| Compound | Space group | Case | Functional | Remark | Bulk modulus B [GPa] |
|---|---|---|---|---|---|
| Hf4SnC2As | P-6m2 | - | MACE-MPA-0 (machine-learned potential) | - | 161 |
| Zr3Co2In3 | P-62m | - | PET-OMat-S (machine-learned potential) | - | 111 |
| Ca2MgS3 | P-3m1 | - | r²SCAN | - | 67 |
| PtPdAgIn | Pmmm | - | PET-OMAD-S (machine-learned potential) | - | 157 |
| MgRh2S4 | Fd-3m | with the lattice vectors of MnRh2S4 | PET-OMat-S (machine-learned potential) | - | 113 |
| Ca2CN2H2 | P-3m1 | with the lattice vectors of Sr2CN2H2 | PET-OMat-S (machine-learned potential) | - | 21 |
| In3Ga4AlN8 | Pm | - | PET-OMAD-S (machine-learned potential) | - | 159 |
| CoPtIr2Si4 | Pm | - | MACE-MPA-0 (machine-learned potential) | - | 199 |
| LiAgScAlSe4 | Ama2 | - | PET-MAD-S 1.6 (machine-learned potential) | - | 39 |
| NiAuAgSn2 | P3m1 | - | HSE06 | - | 93 |
| MgCu4P2 | P42/mnm | - | MACE-MPA-0 (machine-learned potential) | - | 104 |
| ScPtAg2 | P4/mmm | - | PBEsol | - | 135 |
| NiAgAl4 | P4/mmm | - | SevenNet-l3i5 (machine-learned potential) | - | 92 |
| Co2O3 | Ia-3 | - | PBEsol | - | 260 |
| Lu3ZrRu4 | C2/m | - | MACE-MPA-0 (machine-learned potential) | - | 134 |
| SnSe2 | Pbca | - | BEEF-vdW | doubtful | 34 |
| Zn2SeO | P-4m2 | - | LDA | - | 111 |
| Sc4SiGeTe2 | P2/m | - | MACE-MPA-0 (machine-learned potential) | - | 68 |
| AuSbAs | P213 | - | PBEsol | - | 96 |
| Na2PdBr6 | R-3 | - | PET-MAD-S 1.6+D3(BJ) (machine-learned potential) | - | 19 |
| Sr2PtAuGa12 | I4/mmm | - | PET-OMAD-S (machine-learned potential) | - | 67 |
| Sr2MoCdO6 | Fm-3m | - | PBEsol | - | 137 |
| ReRuFeAl | F-43m | - | r²SCAN | doubtful | 233 |
| Cr3Pd | Pm-3n | with the lattice vectors of V3Pd | PET-OMat-S (machine-learned potential) | - | 117 |